First-principles data

According to LDA, polar orthorhombic (Pca21) HfO2 with Sc on 12.5% of the cation sites and W on 6.25% of the cation sites (stress-free, one quasi-random Hf26Sc4W2O64 cell) (remark: not checked against measurements) has a Hill bulk modulus of 217 GPa and a Hill shear modulus of 112 GPa.